DFT (r2SCAN) predicts that Mg3Ti4Co4Cu3Sb7 (R3) has a V/N of 18 Å³/atom.
DFT (r2SCAN) predicts that Lu17Al15O48 (R-3, no. 148) has a ρ_calc of 7.55 g/cc, an energy above the convex hull of competing phases of 44 meV atom⁻¹ and a crystal binding energy relative to isolated atoms of 6.89 eV per atom.